DFT results

PBEsol gives InAl2P2As (Imm2) (remark: doubtful) a static dielectric constant of 12.1.